Simulation summary

* BaLiCuAs2 (P4/nmm, no. 129): PBEsol density of states within about 0.4 eV of the Fermi energy 0.377 states/eV per atom
* Ti2W4CN5 (P3m1), neutral W vacancy (site 3 of 4), 48-atom cell: HSE12s density of states within about 0.4 eV of the Fermi energy 0.346 states/eV per atom
* Ni2In3 (P-3m1, no. 164), manganese-on-indium substitution (11-fold site), 1-in-18 replacement: HSE06 (remark: doubtful: the average over energy may be far from the value at the Fermi level itself, and can even change the other way) density of states within about 0.4 eV of the Fermi energy 0.280 states/eV per atom
* 4Hb-TaS2 (P63/mmc), I substituting for S (site 1 of 2), 1 in 24: HSE06+D3(BJ) density of states within about 0.4 eV of the Fermi energy 0.420 states/eV per atom
* SrCaAuSi3 (Fmmm), As substituting for Si (site 1 of 2), 1 in 12: HSE12s density of states within about 0.4 eV of the Fermi energy 0.194 states/eV per atom
* LaZr2Ga2 (I4/mmm, no. 139), neutral lanthanum self-interstitial, 25-atom supercell: PBEsol density of states within about 0.4 eV of the Fermi energy 0.910 states/eV per atom
* In3Te4 (R-3m, no. 166), chlorine-on-tellurium substitution (3-fold site), 1-in-16 replacement: HSE06+D3(BJ) (remark: doubtful) density of states within about 0.4 eV of the Fermi energy 0.202 states/eV per atom
* V7Ni (Im-3m, no. 229): rev-vdW-DF2 density of states within about 0.4 eV of the Fermi energy 1.384 states/eV per atom
* Hf10Zn4AlGa (Cmmm, no. 65): PBEsol (remark: doubtful: it relaxed to a cell whose proportions differ from the given one's by over 8%) density of states within about 0.4 eV of the Fermi energy 0.782 states/eV per atom, isotropic shear modulus μ (Hill approximation) 50.96 GPa, E_VRH 133.5 GPa, highest Γ-point phonon frequency of the simulation cell 269.4 cm-1, E_mix (ref. Hf5Zn2Al and Hf5Zn2Ga, both I4/mmm) 0.371 meV/atom, Voigt-Reuss-Hill Poisson ratio ν_VRH 0.310
* Mg4PtSn (R-3m, no. 166), indium-on-magnesium substitution (10-fold site), with 6.25% indium: rev-vdW-DF2 (remark: doubtful: the k-mesh, or the interpolation on it, may be too coarse) density of states within about 0.4 eV of the Fermi energy 0.344 states/eV per atom
* TiCoSi (P-62m, no. 189): BLYP (remark: doubtful: the average over energy may be far from the value at the Fermi level itself, and can even change the other way) density of states within about 0.4 eV of the Fermi energy 0.710 states/eV per atom
* Ca5Ag (C2/m, no. 12), neutral silver self-interstitial, 36-atom supercell: PBEsol density of states within about 0.4 eV of the Fermi energy 1.055 states/eV per atom
* Mg3Y3Zn2Al (P31m, no. 157), neutral aluminum-on-magnesium antisite, 27-atom supercell: MS0 density of states within about 0.4 eV of the Fermi energy 0.576 states/eV per atom
* MoPt3Ni3 (P6_3/m, no. 176), cobalt-on-nickel substitution, 1-in-12 replacement: PBEsol density of states within about 0.4 eV of the Fermi energy 1.034 states/eV per atom, spin polarization near the Fermi level -3.86 %, total spin magnetic moment of the cell 0.802 μ_B, highest spin moment of any atom 0.916 μ_B
* 1T-niobium(IV) sulfide (P-3m1, no. 164), selenium-on-sulfur substitution, 1-in-18 replacement: OFR2 density of states within about 0.4 eV of the Fermi energy 0.535 states/eV per atom
* Hf4Nb2C3N3 (P2/m, no. 10), neutral hafnium-on-niobium antisite (next to 4 C and 2 N), 24-atom supercell: MS0 density of states within about 0.4 eV of the Fermi energy 0.275 states/eV per atom
* B2 TiCo, scandium-on-titanium substitution, 1-in-16 replacement: r2SCAN density of states within about 0.4 eV of the Fermi energy 0.594 states/eV per atom, spin polarization near the Fermi level 62.04 %, total spin magnetic moment of the cell 13.32 μ_B, highest spin moment of any atom 1.403 μ_B
* La2VIr4Si3 (P-4m2, no. 115): PBEsol (remark: doubtful: it relaxed to a cell whose proportions differ from the given one's by over 8%) density of states within about 0.4 eV of the Fermi energy 0.681 states/eV per atom, spin polarization near the Fermi level -0.78 %, highest spin moment of any atom 0.139 μ_B
* LiMgPdSn-type TiFeCoSn: r2SCAN density of states within about 0.4 eV of the Fermi energy 0.709 states/eV per atom, spin polarization near the Fermi level 1.68 %, highest spin moment of any atom 1.232 μ_B
* Hf4Rh3Zn (I4/mmm, no. 139), iridium-on-rhodium substitution (14-fold site), 1-in-12 replacement: PBEsol density of states within about 0.4 eV of the Fermi energy 0.728 states/eV per atom
* Fe2NiGa (P4/mmm, no. 123), neutral gallium vacancy, 32-atom supercell: r2SCAN density of states within about 0.4 eV of the Fermi energy 0.614 states/eV per atom, spin polarization near the Fermi level -54.20 %, total spin magnetic moment of the cell 44.63 μ_B, highest spin moment of any atom 2.761 μ_B
* V6WGe (Amm2), neutral V vacancy (site 1 of 4), 32-atom cell: HISS density of states within about 0.4 eV of the Fermi energy 0.545 states/eV per atom
* YCu4Ga8 (C2/m, no. 12), neutral carbon interstitial, 26-atom supercell: HSE06 density of states within about 0.4 eV of the Fermi energy 0.220 states/eV per atom
* SiBi3O7 (P6_3, no. 173), neutral oxygen vacancy (1-fold site), 44-atom supercell: r²SCAN+rVV10 density of states within about 0.4 eV of the Fermi energy 0.325 states/eV per atom
* CsF2 (I4/mmm, no. 139), potassium-on-cesium substitution, with 12.5% potassium: PBEsol density of states within about 0.4 eV of the Fermi energy 0.452 states/eV per atom
* KReBr6 (R-3, no. 148), ruthenium-on-rhenium substitution, 1-in-4 replacement: PBEsol (remark: doubtful) density of states within about 0.4 eV of the Fermi energy 0.637 states/eV per atom, total spin magnetic moment of the cell 5.411 μ_B, highest spin moment of any atom 1.366 μ_B
* Ta5WAl2C4 (P-3m1, no. 164), neutral tungsten-on-tantalum antisite (site 3 of 3), 48-atom supercell: vdW-DF-cx density of states within about 0.4 eV of the Fermi energy 0.333 states/eV per atom
* Zr2Ti2GeSi (P4mm, no. 99): PBEsol density of states within about 0.4 eV of the Fermi energy 0.823 states/eV per atom
* Mo6C5 (C2/m, no. 12): LDA density of states within about 0.4 eV of the Fermi energy 0.606 states/eV per atom
* TiMoSSe3 (P-6m2, no. 187), antimony-on-titanium substitution, 1-in-6 replacement: rev-vdW-DF2 density of states within about 0.4 eV of the Fermi energy 0.322 states/eV per atom
* Mo3B2 (P4/mbm, no. 127), yttrium-on-molybdenum substitution (6-fold site), 1-in-18 replacement: r²SCAN+SOC density of states within about 0.4 eV of the Fermi energy 0.465 states/eV per atom
* Mg3ZnGa4 (P-1, no. 2): r2SCAN density of states within about 0.4 eV of the Fermi energy 0.322 states/eV per atom